DFT results

KP (100) surface (space group P2_12_12_1, no. 19), film thickness 12.0 Å by HSE => ionization potential 2.54 eV
Cu2SiS3 (100) surface (space group Cmc2_1, no. 36), film thickness 5.4 Å by GGA-PBEsol => ionization potential 5.16 eV
InGa3Se3S, neutral S vacancy in a sheet, 48-atom cell by HSE (remark: doubtful) => ionization potential 5.84 eV
BiSbTe3, neutral Bi-on-Sb antisite in a sheet, 20-atom cell by r²SCAN => ionization potential 5.39 eV
Cr2MnO8, 2D sheet by HSE12 => ionization potential 10.23 eV
Zn2SrAs2, (100) surface slab, about 8 Å thick, orientation given in the ordered crystal's axes, with phosphorus in place of the outermost arsenic by GGA-PBEsol => ionization potential 3.61 eV
ZnGdAsO (100) surface (space group P4/nmm, no. 129), film thickness 7.9 Å by GGA-PBEsol => ionization potential 3.69 eV
Sn2TeSe6, neutral Sn_Se defect (next to 1 Sn and 2 Te) in a sheet, calculated in a cell of 27 atoms by DFT-LDA (remark: doubtful) => ionization potential 5.61 eV